Computed values

a mean-field microkinetic model on r2SCAN+rVV10//rev-vdW-DF2 (worse than guessing on published processes) predicts that Ru growth on Ru(10$\bar{1}$5) by thermal ALD with alternating pulses of (p-cymene)Ru(1,3-CHD) and H$_{2}$O (doses: 10 Pa for 2 s then 100 Pa for 10 s, with 5 s purges, chd: 1,3-cyclohexadiene, cymene: p-cymene) (remark: this model missed its lab check; every site acts as a step edge in the model; the precursor already loosens a ligand as it lands; the model has no sink for the precursor's carbon, so any that stays limits growth; no growth of Ru; that may be false, as this functional puts deposition too far uphill) has a net Ru growth per cycle (100 °C) of 0.00 atoms/nm².
a mean-field microkinetic model on optB88-vdW//rev-vdW-DF2 (worse than guessing on published processes) gives thermal RuSi ALD with RuCl4 in the first half-cycle and SiH2I2 in the second on the Ru/Si-terminated RuSi(110) substrate (CsCl structure type) (doses: 10 Pa for 2 s then 100 Pa for 10 s, with 5 s purges) (remark: this model missed its lab check; growth from the precursor alone may be false; some by-products' volatility is assumed; self-limited growth, off the film's composition; the amount may depend on the film's assumed reach) a net Ru growth per cycle (300 °C) of 12 atoms/nm² and a net Si growth per cycle (300 °C) of 19 atoms/nm².